Calculated properties

Ge3As2Se6 in R-3m, holes; r2SCAN + SOC (remark: The undoped crystal's own electrons and holes change the coefficient by 10 μV/K or more up to 10¹⁹ per cm³ at 600 K and up to 10²⁰ at 900 K, and the second set's often at heavier doping and lower temperature too. Those values hang on the gap, and on giving electrons and holes the same relaxation time. r2SCAN usually makes a gap too narrow. HSE06 gives these bands a gap of 0.54 eV); (PF/τ)_max (300 K, abs(S) ≥ 100 μV/K) 8.6 ×10¹⁰ W/(m K² s)
gallium nitride covered by amorphous Al₂Sr₂O₅; r²SCAN (remark: a learned potential made the glass); gate insulator density ρ_ins 3.651 g/cm3; relative permittivity of the insulating film at optical frequencies 2.819